DFT results

crystal, space group, method, calculated band-gap energy [eV], observed
AsO, P21/c, HSE, 1.10, -
scheelite-type lanthanum orthoarsenate, -, HSE, 6.35, -
Zr3Ni6Si2, Im-3m, r²SCAN, 0.00, -
KLa4Zn2GeAsO5, P21/m, r²SCAN, 0.65, -
TeO2 (tellurium(IV) oxide), P21/c, r²SCAN, 3.44, "TeO2 (α, P41212): optical gap 3.75 eV"
ordered Ba6Zn6Zr0.5Ti0.5S14, I4/m, HSEsol, 2.23, -
Ti3Au3C2, P63/mmc, r²SCAN, 0.00, -
α-quartz-type GaAsO4, P3121, G0W0 with spin-orbit coupling, 6.64, -
La5BiTi6Sb6O36, C2, HSE, 4.12, -
K3TaTe4, I-43m, HSE, 1.86, -
Sr2IrBe, R3m, r²SCAN, 0.00, -
RbBa2Sr2Ca2H5S4, I4/mmm, DD-RSH-CAM with spin-orbit coupling, 4.37, -